Computed values

We ran r²SCAN on the calcium lanthanum cobalt nitride Ca₅LaCo₆N₆ in P4̄m2 and found that its calculated band gap is 0.00 eV.

We ran r²SCAN on the chromium niobium oxide Cr₂Nb₁₁O₈ in I4/mmm and found that its volume is 13.5 Å³ per atom.

When Ru₃S₅F₂ in Pca2₁ is calculated with r²SCAN+rVV10 (remark: the magnetic order is undecided), the largest atomic moment is 1.19 μB, the magnetisation is 0.00 T, the size of the spin polarisation at Fermi level is 0.00 % and the lead of parallel spins over the best other order is 0.0 meV per magnetic atom.

We ran r²SCAN on Ca3TiRh4Sn12 in P42/mcm and found that its shear modulus is 37 GPa and its Young's modulus is 96 GPa.